{"compound": "Si0.5Ge0.5(100), with OH on each dimer's Si and H on its Ge, on alternate sides of the row", "system": "etch step (*Ge)(*GeH)(*Si)Si(OH) + HF(g) + H2O(g) → (*Ge)(*GeH)SiF(OH) + *SiH + H2O(g) (HF breaking the Si-Si back bond, with H2O as the proton's relay), at the Si that starts bonded to O at 1.66, Si at 2.36, Ge at 2.40 and Ge at 2.47 Å, whose 2.36 Å bond breaks, 1.22 nm² cell", "method": "r2SCAN+rVV10", "remark": "this method missed its lab check on barriers; one random arrangement of the alloy; other bonds change too", "energy barrier from the adsorbed reactants to the transition state [eV]": 1.54, "ΔE‡ measured from the separated reactants [eV]": 0.20, "E(TS) − E(adsorbed products) [eV]": 1.76}
{"compound": "mono-F-terminated Si(100)-(2×1) (one F bonded to each dimer atom)", "system": "etch step F2(g) → F (on a further Si and a further Si) + F (on a further Si), with the surface's Si-Si parted (the first reaction of F2 near the Si-Ge back bond of (*Ge)SiF3; once the site has reacted with 2 F2; Ge in place of two of the site's Si neighbours), 1.18 nm² surface cell", "method": "RPBE//r2SCAN+rVV10", "remark": "r2SCAN+rVV10 missed its lab check on barriers; another bond may react more easily; the saddle may be that of another motion", "intrinsic activation energy (relative to the adsorbed reactant) [eV]": 0.20, "energy of the TS referenced to the separated reactants [eV]": 0.34, "reverse barrier [eV]": 5.08, "overall activation barrier (maximum energy increase from any state to a subsequent one) [eV]": 0.34}
{"compound": "hydroxylated α-cristobalite SiO2(101) with 4.9 single silanols per nm²", "system": "reaction O-Hf(OMe)3* → O-HfH(OMe)2* + H2C=O (β-hydride elimination; following O-H* + Hf(OMe)4 → O-Hf(OMe)3* + MeOH; the grafted Hf is bonded to one O and one OH of the surface), 1.63 nm² surface cell", "method": "rev-vdW-DF2//r2SCAN+rVV10", "remark": "not checked against measurements; the saddle may be that of another motion", "energy barrier [eV]": 2.40, "reverse activation barrier measured from the adsorbed final state [eV]": 0.13, "energetic span δE, max(Ej − Ei) with state j after state i, desorption included [eV]": 2.91}
{"compound": "clean (111) surface of copper", "system": "reaction pyrrole → NC4H4* + H* (by N-H scission), 0.88 nm² supercell", "method": "RPBE//r2SCAN+rVV10", "remark": "r2SCAN+rVV10 missed its lab check on barriers", "Ea from the adsorbed state [eV]": 1.48, "transition-state energy referenced to the reactants at infinite separation [eV]": 1.86}